| formula | case | theory | remark | infrared band strength per cell for out-of-plane polarisation [km/mol] |
|---|---|---|---|---|
| adsorbate-free monoclinic HfO₂(1̄11) | band of the antisymmetric Si-Cl stretch of Cl bonded to Si (one mode per cell) at the reacting site after the step SiCl4 → SiCl3* + Cl*, 1.3 nm² cell | rev-vdW-DF2 | not checked against measurements; the product may have lower forms | 6.7 |
| otherwise H-terminated Si(001)-2×1 | band of the O-H stretch of OH bonded to Si (one mode per cell) at the reacting site after the step H2O(g) → OH* + H* (at the two atoms of one dimer (bare Si and bare Ge)), 2.4 nm² cell | r²SCAN+rVV10 | not checked against measurements; the product may have lower forms | 7.3 |